We ran rev-vdW-DF2 on the reaction Al(acac)* → Al* + acac* on Pt(111) (acac: acetylacetonate) (remark: this method missed its lab check) and found that its ETS − EIS, with the adsorbed reactant as initial state is 2.40 eV.